(110) L21 Cu<sub>2</sub>TiIn surface by RPBE => ΔE_H (RPBE) -0.49 eV, OH adsorption energy (RPBE) -1.176 eV, RPBE adsorption energy difference ΔE_H − ΔE_OH 0.69 eV